Computed values

According to r2SCAN, hexagonal Hf5Ge3 (P6_3/mcm) (remark: −1.50 eV and −1.35 eV on other faces) has a r²SCAN adsorption energy of H of -1.67 eV.
According to r2SCAN, the (110) facet of cubic Zr2TcRu (Fm-3m) has a r²SCAN adsorption energy of H of -1.203 eV.
According to r2SCAN, the (112) facet of tetragonal MnCo4Ge6 (I-42m) has a r²SCAN adsorption energy of H of -0.86 eV.
According to r2SCAN, the (100) facet of monoclinic MgPdAu4 (C2/m) (slab: large) has a r²SCAN adsorption energy of H of -0.079 eV, a r2SCAN Ead(CO) of -1.05 eV and a difference in adsorption energy (H minus CO) at the r2SCAN level of 0.97 eV.
According to r2SCAN, the (001) surface of LaTiN2 (Pmmn) has a r²SCAN adsorption energy of H of -0.80 eV, a r2SCAN Ead(OH) of -2.284 eV and a difference in adsorption energy (H minus OH) at the r2SCAN level of 1.49 eV.
At the r2SCAN level, the (0001) facet of rhombohedral Zr5C3N2 (R-3m) shows a r²SCAN adsorption energy of H of -1.27 eV.
According to r2SCAN, the (110) surface of B2 NiGa (Pm-3m) (slab: large) has a r²SCAN adsorption energy of H of -0.19 eV, a r2SCAN Ead(CO) of -1.217 eV and a difference in adsorption energy (H minus CO) at the r2SCAN level of 1.03 eV.
According to r2SCAN, the (001) surface of ZrGe (Pnma) (slab: large) has a r²SCAN adsorption energy of H of -0.15 eV.
At the r2SCAN level, the (11-20) facet of rhombohedral Fe4CoAl2 (R-3m) shows a r²SCAN adsorption energy of H of -0.77 eV, a r²SCAN adsorption energy of N of -0.81 eV and an E_ads(H) − E_ads(N) (r2SCAN) of 0.043 eV.
According to r2SCAN, the (001) facet of monoclinic Ta2S3 (P2_1/m) (slab: large) has a r²SCAN adsorption energy of H of -0.40 eV.
At the r2SCAN level, the (010) facet of orthorhombic Sc3Fe2Si3 (Cmcm) shows a r²SCAN adsorption energy of H of -0.38 eV, a r²SCAN adsorption energy of N of -1.44 eV and an E_ads(H) − E_ads(N) (r2SCAN) of 1.06 eV.
According to r2SCAN, the (101) facet of L10 MnPd has a r²SCAN adsorption energy of H of -0.43 eV, a r²SCAN adsorption energy of S of -1.92 eV and an E_ads(H) − E_ads(S) (r2SCAN) of 1.49 eV.
According to r2SCAN, the (0001) facet of hexagonal Ti2CdN (P6_3/mmc) has a r²SCAN adsorption energy of H of -1.52 eV, a r2SCAN Ead(OH) of -2.866 eV and a difference in adsorption energy (H minus OH) at the r2SCAN level of 1.35 eV.
At the r2SCAN level, the (110) facet of tetragonal Zr3Ge (P4_2/n) (slab: large) shows a r²SCAN adsorption energy of H of -0.99 eV.
At the r2SCAN level, the (10-10) surface of InTi3N2 (P63/mmc) shows a r²SCAN adsorption energy of H of -0.53 eV, a r2SCAN Ead(OH) of -1.679 eV and a difference in adsorption energy (H minus OH) at the r2SCAN level of 1.15 eV.
At the r2SCAN level, the (001) surface of Cu3Ag2 (P4/nmm) shows a r²SCAN adsorption energy of H of 0.207 eV, a r2SCAN Ead(CO) of -0.29 eV and a difference in adsorption energy (H minus CO) at the r2SCAN level of 0.50 eV.